1. Hf$_{6}$ZrMoN$_{4}$ (Imm2): WC electronic density of states near the Fermi level (within about 0.4 eV) 0.480 states/eV per atom
2. δ1-MoN(11-20) surface, 8.5 Å thick: PBE WF 4.33 eV; vs lab value: MoN (phase not stated): work function = 5.33 eV (capacitor top electrode material)